First-principles data

* CuGaSnSe4 (space group #82): HSE06 + SOC Seebeck coefficient S (undoped, DOS scattering, 900 K) -719 uV/K
* AgCd2AlTe4 (space group #121): r2SCAN + SOC Seebeck coefficient S (undoped, DOS scattering, 900 K) -697 uV/K
* wurtzite AlSb (space group #186): HSE06 + SOC Seebeck coefficient S (undoped, DOS scattering, 900 K) 530 uV/K
* La3MoN5 (space group I4/mcm): r2SCAN + SOC (remark: The undoped crystal's own electrons and holes change the coefficient by 10 μV/K or more up to 10¹⁹ per cm³ at 900 K, and the second set's often at heavier doping and lower temperature too. Those values hang on the gap, and on giving electrons and holes the same relaxation time. r2SCAN usually makes a gap too narrow. HSE06 gives these bands a gap of 1.48 eV) Seebeck coefficient S (undoped, DOS scattering, 600 K) -8 uV/K, Seebeck coefficient S (undoped, DOS scattering, 900 K) 74 uV/K
* In2SeS2 (space group #164): r2SCAN + SOC (remark: The undoped crystal's own electrons and holes change the coefficient by 10 μV/K or more up to 10¹⁸ per cm³ at 600 K and up to 10²⁰ at 900 K, and the second set's often at heavier doping and lower temperature too. Those values, of which some even have their sign reversed, hang on the gap, and on giving electrons and holes the same relaxation time. r2SCAN usually makes a gap too narrow. HSE06 gives these bands a gap of 1.02 eV) Seebeck coefficient S (undoped, DOS scattering, 600 K) -561 uV/K, Seebeck coefficient S (undoped, DOS scattering, 900 K) -381 uV/K
* CaMoN3 (space group #12): r2SCAN + SOC (remark: The undoped crystal's own electrons and holes change the coefficient by 10 μV/K or more up to 10¹⁹ per cm³ at 900 K, and the second set's often at heavier doping and lower temperature too. Those values hang on the gap, and on giving electrons and holes the same relaxation time. r2SCAN usually makes a gap too narrow. HSE06 gives these bands a gap of 1.73 eV) Seebeck coefficient S (undoped, DOS scattering, 600 K) 6 uV/K, Seebeck coefficient S (undoped, DOS scattering, 900 K) 44 uV/K
* AgAuO2 (space group P21/c): r2SCAN + SOC (remark: The undoped crystal's own electrons and holes change the coefficient by 10 μV/K or more up to 10¹⁹ per cm³ at 900 K, and the second set's often at heavier doping and lower temperature too. Those values, of which some even have their sign reversed, hang on the gap, and on giving electrons and holes the same relaxation time. r2SCAN usually makes a gap too narrow. HSE06 gives these bands a gap of 1.85 eV) Seebeck coefficient S (undoped, DOS scattering, 600 K) -214 uV/K, Seebeck coefficient S (undoped, DOS scattering, 900 K) -263 uV/K
* CuAu-ordered CuInSe2: r2SCAN + SOC (remark: The undoped crystal's own electrons and holes change the coefficient by 10 μV/K or more up to 10¹⁹ per cm³ at 300 K, up to 10²⁰ at 600 K and up to 10²⁰ at 900 K, and the second set's often at heavier doping and lower temperature too. Those values, of which some even have their sign reversed, hang on the gap, and on giving electrons and holes the same relaxation time. r2SCAN usually makes a gap too narrow) Seebeck coefficient S (undoped, DOS scattering, 300 K) -21 uV/K, Seebeck coefficient S (undoped, DOS scattering, 600 K) -21 uV/K, Seebeck coefficient S (undoped, DOS scattering, 900 K) -22 uV/K
* HfTiS6 (space group #6): HSE06 + SOC Seebeck coefficient S (undoped, DOS scattering, 900 K) -153 uV/K
* Ag3BO3 (space group R-3c): r2SCAN + SOC (remark: The undoped crystal's own electrons and holes change the coefficient by 10 μV/K or more up to 10¹⁸ per cm³ at 900 K, and the second set's often at heavier doping and lower temperature too. Those values hang on the gap, and on giving electrons and holes the same relaxation time. r2SCAN usually makes a gap too narrow. HSE06 gives these bands a gap of 2.20 eV) Seebeck coefficient S (undoped, DOS scattering, 900 K) -652 uV/K
* Cd2GeSiAs4 (space group I-4): HSE06 + SOC Seebeck coefficient S (undoped, DOS scattering, 600 K) -845 uV/K, Seebeck coefficient S (undoped, DOS scattering, 900 K) -560 uV/K
* TiSb2 (space group #140): HSE06 + SOC Seebeck coefficient S (undoped, DOS scattering, 300 K) 8 uV/K, Seebeck coefficient S (undoped, DOS scattering, 600 K) 12 uV/K, Seebeck coefficient S (undoped, DOS scattering, 900 K) 12 uV/K
* half-Heusler ErNiSb (space group #216): DFT-HSE06 Seebeck coefficient S (undoped, DOS scattering, 300 K) 624 uV/K, Seebeck coefficient S (undoped, DOS scattering, 600 K) 322 uV/K, Seebeck coefficient S (undoped, DOS scattering, 900 K) 216 uV/K
* CuTaF6 (space group R-3): r2SCAN + SOC (remark: The undoped crystal's own electrons and holes change the coefficient by 10 μV/K or more up to 10¹⁹ per cm³ at 900 K, and the second set's often at heavier doping and lower temperature too. Those values hang on the gap, and on giving electrons and holes the same relaxation time. r2SCAN usually makes a gap too narrow. HSE06 gives these bands a gap of 2.69 eV; The holes are so heavy that they may hop rather than move in bands, which the calculation assumes) Seebeck coefficient S (undoped, DOS scattering, 600 K) 146 uV/K, Seebeck coefficient S (undoped, DOS scattering, 900 K) 130 uV/K
* BaAu2GeSe2S2 (space group C2): r2SCAN + SOC (remark: The undoped crystal's own electrons and holes change the coefficient by 10 μV/K or more up to 10¹⁸ per cm³ at 900 K, and the second set's often at heavier doping and lower temperature too. Those values hang on the gap, and on giving electrons and holes the same relaxation time. r2SCAN usually makes a gap too narrow. HSE06 gives these bands a gap of 1.38 eV) Seebeck coefficient S (undoped, DOS scattering, 600 K) -38 uV/K, Seebeck coefficient S (undoped, DOS scattering, 900 K) 3 uV/K
* ZnSnAs2 (space group #160): r2SCAN + SOC (remark: The undoped crystal's own electrons and holes change the coefficient by 10 μV/K or more up to 10¹⁹ per cm³ at 300 K, up to 10²⁰ at 600 K and up to 10²⁰ at 900 K, and the second set's often at heavier doping and lower temperature too. Those values, of which some even have their sign reversed, hang on the gap, and on giving electrons and holes the same relaxation time. r2SCAN usually makes a gap too narrow. HSE06 gives these bands a gap of 0.04 eV) Seebeck coefficient S (undoped, DOS scattering, 300 K) -24 uV/K, Seebeck coefficient S (undoped, DOS scattering, 600 K) -79 uV/K, Seebeck coefficient S (undoped, DOS scattering, 900 K) -86 uV/K
* GeSe2 (space group #72): HSE06 + SOC Seebeck coefficient S (undoped, DOS scattering, 900 K) -853 uV/K
* SrAgScS3 (space group #11): HSE06 + SOC Seebeck coefficient S (undoped, DOS scattering, 900 K) -636 uV/K
* RuAsP (space group Pmn21): r2SCAN + SOC (remark: The undoped crystal's own electrons and holes change the coefficient by 10 μV/K or more up to 10¹⁸ per cm³ at 600 K and up to 10¹⁹ at 900 K, and the second set's often at heavier doping and lower temperature too. Those values hang on the gap, and on giving electrons and holes the same relaxation time. r2SCAN usually makes a gap too narrow. HSE06 gives these bands a gap of 0.98 eV) Seebeck coefficient S (undoped, DOS scattering, 300 K) 573 uV/K, Seebeck coefficient S (undoped, DOS scattering, 600 K) 101 uV/K, Seebeck coefficient S (undoped, DOS scattering, 900 K) -75 uV/K
* half-Heusler LaPdBi: r2SCAN + SOC (remark: The undoped crystal's own electrons and holes change the coefficient by 10 μV/K or more up to 10¹⁸ per cm³ at 300 K, up to 10¹⁹ at 600 K and up to 10²⁰ at 900 K, and the second set's often at heavier doping and lower temperature too. Those values, of which some even have their sign reversed, hang on the gap, and on giving electrons and holes the same relaxation time. HSE06 gives these bands a gap of 0.24 eV) Seebeck coefficient S (undoped, DOS scattering, 300 K) 297 uV/K, Seebeck coefficient S (undoped, DOS scattering, 600 K) 166 uV/K, Seebeck coefficient S (undoped, DOS scattering, 900 K) 120 uV/K
* Hg3CdS4 (space group I-42m): HSE06 + SOC Seebeck coefficient S (undoped, DOS scattering, 600 K) -644 uV/K, Seebeck coefficient S (undoped, DOS scattering, 900 K) -414 uV/K
* cubic ZrC: r2SCAN + SOC (remark: The undoped crystal's own electrons and holes change the coefficient by 10 μV/K or more up to 10²¹ per cm³ at 300 K, up to 10²¹ at 600 K and up to 10²¹ at 900 K, and the second set's often at heavier doping and lower temperature too. Those values, of which some even have their sign reversed, hang on the overlap, and on giving electrons and holes the same relaxation time. r2SCAN can close a real gap. HSE06 gives these bands no gap) Seebeck coefficient S (undoped, DOS scattering, 300 K) 4 uV/K, Seebeck coefficient S (undoped, DOS scattering, 600 K) -4 uV/K, Seebeck coefficient S (undoped, DOS scattering, 900 K) -9 uV/K
* SrCu4As2 (space group #166): r2SCAN + SOC (remark: The undoped crystal's own electrons and holes change the coefficient by 10 μV/K or more up to 10²¹ per cm³ at 300 K, up to 10²¹ at 600 K and up to 10²¹ at 900 K, and the second set's often at heavier doping and lower temperature too. Those values, of which some even have their sign reversed, hang on the overlap, and on giving electrons and holes the same relaxation time. r2SCAN can close a real gap. HSE06 gives these bands no gap) Seebeck coefficient S (undoped, DOS scattering, 300 K) -19 uV/K, Seebeck coefficient S (undoped, DOS scattering, 600 K) -30 uV/K, Seebeck coefficient S (undoped, DOS scattering, 900 K) -35 uV/K
* SrAg2GeS4 (space group #23): HSE06 + SOC Seebeck coefficient S (undoped, DOS scattering, 900 K) -429 uV/K
* BaAgScSe2S (space group #63): r2SCAN + SOC Seebeck coefficient S (undoped, DOS scattering, 600 K) 362 uV/K, Seebeck coefficient S (undoped, DOS scattering, 900 K) 192 uV/K
* InGaN2 (space group #122): HSE06 + SOC Seebeck coefficient S (undoped, DOS scattering, 900 K) -803 uV/K
* ZrGeTe3Se (space group Cmc21): r2SCAN + SOC (remark: The undoped crystal's own electrons and holes change the coefficient by 10 μV/K or more up to 10¹⁸ per cm³ at 600 K and up to 10¹⁹ at 900 K, and the second set's often at heavier doping and lower temperature too. Those values hang on the gap, and on giving electrons and holes the same relaxation time. r2SCAN usually makes a gap too narrow. HSE06 gives these bands a gap of 0.84 eV) Seebeck coefficient S (undoped, DOS scattering, 300 K) 448 uV/K, Seebeck coefficient S (undoped, DOS scattering, 600 K) 234 uV/K, Seebeck coefficient S (undoped, DOS scattering, 900 K) 154 uV/K
* YIr4B4 (space group #86): r2SCAN + SOC (remark: The undoped crystal's own electrons and holes change the coefficient by 10 μV/K or more up to 10²¹ per cm³ at 300 K, up to 10²¹ at 600 K and up to 10²¹ at 900 K, and the second set's often at heavier doping and lower temperature too. Those values hang on the overlap, and on giving electrons and holes the same relaxation time. r2SCAN can close a real gap. HSE06 gives these bands no gap) Seebeck coefficient S (undoped, DOS scattering, 300 K) 1 uV/K, Seebeck coefficient S (undoped, DOS scattering, 600 K) 1 uV/K, Seebeck coefficient S (undoped, DOS scattering, 900 K) -2 uV/K
* Ba2SrBN3 (space group #123): r2SCAN + SOC (remark: The undoped crystal's own electrons and holes change the coefficient by 10 μV/K or more up to 10¹⁸ per cm³ at 900 K, and the second set's often at heavier doping and lower temperature too. Those values hang on the gap, and on giving electrons and holes the same relaxation time. r2SCAN usually makes a gap too narrow. HSE06 gives these bands a gap of 1.80 eV) Seebeck coefficient S (undoped, DOS scattering, 600 K) -890 uV/K, Seebeck coefficient S (undoped, DOS scattering, 900 K) -614 uV/K
* K2AgAs (space group Cmcm): r2SCAN + SOC Seebeck coefficient S (undoped, DOS scattering, 900 K) -829 uV/K
* LaPdScSe3 (space group #11): HSE06 + SOC Seebeck coefficient S (undoped, DOS scattering, 300 K) -74 uV/K, Seebeck coefficient S (undoped, DOS scattering, 600 K) -104 uV/K, Seebeck coefficient S (undoped, DOS scattering, 900 K) -107 uV/K
* Ba2P7Br (space group #11): r2SCAN + SOC Seebeck coefficient S (undoped, DOS scattering, 900 K) 31 uV/K